## Ge1 Mg2 O4 in Fd-3m, #227
r²SCAN results
compression modulus: 177 GPa
measured: bulk modulus = 179 GPa (spinel, single crystal, 298 K, adiabatic)